Computed values

crystal, case, theory, remark, ¹⁴N Fermi contact hyperfine constant [MHz], ¹⁴N anisotropic hyperfine constant b (A∥ = a + 2b) [MHz]
2H-AlN, "Ti_Al–Si_Al, charge -1, spin 3/2, about C1 symmetry, nucleus: N with 4 Al at 1.85 to 1.91 Å, 3.51 Å from the atom with the most spin", r2SCAN on HSE06 geometries, in a test radical the isotropic part was over 25% off the all-electron value, 15.5, 0.95